Calculated properties

formula; symmetry; case; method; median mean free path of heat carriers [nm]; thermal-conductivity-weighted median phonon group velocity [km s⁻¹]; τ_median of heat-conducting phonons [ps]
BaDy2O4; Pnma; at 600 K; DFT-r2SCAN; 17; 2.5; 6.1